Simulation summary

- zinc-blende BP (F-43m, cubic), Mo-on-B substitution, charge -1: PBEsol (remark: from a small supercell, whose images affect the defect strongly) distance from Mo to P (the 4 nearest P) 2.21 Å, stretching force constant between Mo and P (the 4 nearest P) 18.5 eV/Å²